DFT results

formula, space group, case, theory, remark, result
Ga2SeS, P-6m2, "P substituting for S, 1 in 8", DFT-LDA, doubtful, M_tot per cell 0.204 Bohr magnetons; maximum local spin moment 0.018 Bohr magnetons
Al5P2As3, Cm, "neutral As vacancy (site 1 of 3), 30-atom cell", PBE+D3, -, M_tot per cell 1 Bohr magnetons; maximum local spin moment 0.172 Bohr magnetons
intermetallic KMnBi, No. 129, "neutral point defect Bi_Mn, 24-atom host supercell", DFT (PBEsol), -, M_tot per cell 4.097 Bohr magnetons; maximum local spin moment 3.879 Bohr magnetons
rhombohedral K2Sn2O3, R-3m, "Ga substituting for Sn, 1 in 8", HSE06 hybrid DFT, doubtful, M_tot per cell 1 Bohr magnetons
Ba2CsPI2, No. 187, "point defect S_I, 1 out of 8", DFT-LDA, -, M_tot per cell 1 Bohr magnetons; maximum local spin moment 0.168 Bohr magnetons
Al3SbAs2, No. 156, "neutral point defect V_Sb, 24-atom host supercell", DFT (PBE), "doubtful: the moment doesn't fit the electron count, so bands are partly filled on this k-mesh", M_tot per cell 0.777 Bohr magnetons; maximum local spin moment 0.050 Bohr magnetons
Li2TaNbO6 (lithium tantalum niobium oxide), No. 146, "point defect Zn_Li (site 1 of 2), 1 out of 8", DFT (PBEsol), doubtful, M_tot per cell 0.231 Bohr magnetons; maximum local spin moment 0.045 Bohr magnetons
rocksalt RbCl, -, "neutral point defect V_Cl, 32-atom host supercell", HSE06 hybrid DFT, doubtful, M_tot per cell 1 Bohr magnetons
SnGeSi4N8, Pm, "neutral Si vacancy (site 1 of 4), 28-atom cell", PBE+D3(BJ), -, M_tot per cell 4 Bohr magnetons; maximum local spin moment 0.854 Bohr magnetons
LaYP2O8, I-4m2, "Ge substituting for P (site 1 of 2), 25% Ge", mBJ, -, M_tot per cell 1 Bohr magnetons; maximum local spin moment 0.167 Bohr magnetons
SiO2, P1, "Ga substituting for Si (site 4 of 4), 1 in 8", revTPSS, -, M_tot per cell 1 Bohr magnetons; maximum local spin moment 0.191 Bohr magnetons
ordered Ge2.5Si0.5N4, No. 82, "point defect C_N (next to 3 Ge), 1 out of 16", PBE+D3(BJ), -, M_tot per cell 0.999 Bohr magnetons; maximum local spin moment 0.367 Bohr magnetons
ordered PbSe0.2Te0.8, No. 69, "point defect Ag_Pb (next to 4 Se and 2 Te), 1 out of 15", vdW-DF-C09, doubtful, M_tot per cell 0.298 Bohr magnetons; maximum local spin moment 0.125 Bohr magnetons
Si, -, "point defect Li_Si, 1 out of 32", DFT (PBEsol), "doubtful: the moment doesn't fit the electron count, so bands are partly filled on this k-mesh", M_tot per cell 1.668 Bohr magnetons; maximum local spin moment 0.093 Bohr magnetons
ordered GaP0.6As0.4, No. 8, "neutral point defect V_As (site 2 of 2), 30-atom host supercell", rSCAN, doubtful, M_tot per cell 0.111 Bohr magnetons; maximum local spin moment 0.016 Bohr magnetons
ZrTiS3Se, No. 156, "vanadium-on-zirconium substitution, 1 out of 4", DFT-LDA, "doubtful: the moment doesn't fit the electron count, so bands are partly filled on this k-mesh", M_tot per cell 0.784 Bohr magnetons; maximum local spin moment 0.725 Bohr magnetons
VTiP4O14, No. 1, "neutral point defect O_i, 40-atom host supercell", r2SCAN meta-GGA, -, M_tot per cell 2 Bohr magnetons; maximum local spin moment 0.812 Bohr magnetons
cubic BaF2, Fm-3m, "neutral Li interstitial, 24-atom cell", r2SCAN meta-GGA, -, M_tot per cell 1 Bohr magnetons; maximum local spin moment 0.033 Bohr magnetons
Sn2HfGeO8, No. 35, "point defect Bi_Sn (site 1 of 2), 1 out of 4", HSE06 hybrid DFT, doubtful, M_tot per cell 0.000 Bohr magnetons; maximum local spin moment 0.000 Bohr magnetons
Al3B5N8, No. 8, "neutral point defect V_N (site 7 of 8), 32-atom host supercell", DFT (PBE), doubtful, M_tot per cell 0.249 Bohr magnetons; maximum local spin moment 0.021 Bohr magnetons
Bi2MnSe2Te2, No. 1, "neutral point defect Te_i, 28-atom host supercell", r2SCAN+rVV10, -, M_tot per cell 0.000 Bohr magnetons; maximum local spin moment 4.362 Bohr magnetons
Ca2SiCO6, No. 155, "point defect Na_Ca, dopant: Na, 25%", LAK, -, M_tot per cell 1 Bohr magnetons; maximum local spin moment 0.192 Bohr magnetons
GaTe (gallium telluride), -, "point defect Sb_Te in a sheet, 1 out of 18", DFT (PBE), doubtful, M_tot per cell 0.500 Bohr magnetons; maximum local spin moment 0.064 Bohr magnetons
BaTiO3 (barium titanium oxide), No. 35, "neutral point defect V_O (5-fold site), 40-atom supercell at +2.4% (110) epitaxial strain", r2SCAN meta-GGA, "doubtful: the moment doesn't fit the electron count, so bands are partly filled on this k-mesh", M_tot per cell 1.778 Bohr magnetons; maximum local spin moment 0.291 Bohr magnetons
In3GaAlSb5 (indium gallium aluminum antimonide), No. 160, "neutral point defect Ga_Sb (site 4 of 5), 40-atom host supercell", PBE+D3(BJ), "doubtful: the moment doesn't fit the electron count, so bands are partly filled on this k-mesh", M_tot per cell 0.747 Bohr magnetons; maximum local spin moment 0.153 Bohr magnetons
B20 CoSi, No. 198, "point defect Fe_Co, dopant: Fe, 25%", DFT (PBEsol), -, M_tot per cell 0.984 Bohr magnetons; maximum local spin moment 0.425 Bohr magnetons
LiAgGa2Te4 (lithium silver gallium telluride), No. 82, "point defect Mn_Ag, 1 out of 4", LDA+U, "doubtful: the moment doesn't fit the electron count, so bands are partly filled on this k-mesh", M_tot per cell 4.248 Bohr magnetons; maximum local spin moment 4.374 Bohr magnetons
NaCdP (sodium cadmium phosphide), No. 186, "point defect In_Cd, 1 out of 8", PW91, "doubtful: the moment doesn't fit the electron count, so bands are partly filled on this k-mesh", M_tot per cell 0.556 Bohr magnetons; maximum local spin moment 0.179 Bohr magnetons
GeSi11, P3m1, "Co substituting for Si (site 3 of 11), 1 in 33", DFT-LDA, "doubtful: the moment doesn't fit the electron count, so bands are partly filled on this k-mesh", M_tot per cell 0.812 Bohr magnetons; maximum local spin moment 0.303 Bohr magnetons
InGaAl2O6 (indium gallium aluminum oxide), No. 8, "point defect Zn_Al (6-fold site), 1 out of 6", DFT (PBE), -, M_tot per cell 1 Bohr magnetons; maximum local spin moment 0.126 Bohr magnetons
Al2InP2As, No. 156, "point defect Pb_In, 1 out of 4", rSCAN, "doubtful: the moment doesn't fit the electron count, so bands are partly filled on this k-mesh", M_tot per cell 0.778 Bohr magnetons; maximum local spin moment 0.098 Bohr magnetons
Cr2V2O7, C2/m, "neutral V-on-Cr antisite, 33-atom cell", DFT (PBE), -, M_tot per cell 23 Bohr magnetons; maximum local spin moment 2.486 Bohr magnetons